Simulation summary

cobalt monosilicide (CoSi) [P2₁3], nitrogen atoms inserted at random interstitial positions, concentration of 12.0 per 100 host sites
functional: r2SCAN on PBEsol geometries
remark: run without spin, though such a defect may be magnetic; not fully relaxed
approx. Co share of PDOS(EF): 92 %
approx. Si share of PDOS(EF): 5 %
approx. N share of PDOS(EF): 4 %